{"compound": "Ag4 Hf1 Sc3", "space_group": "No. 123", "method": "BLYP", "electronic DOS in a window of about ±0.2 eV centered on the Fermi energy [states/eV per atom]": 1.115}
{"compound": "Ni1 Pd1 Sn2", "space_group": "No. 11", "method": "HSE12s", "electronic DOS in a window of about ±0.2 eV centered on the Fermi energy [states/eV per atom]": 0.294}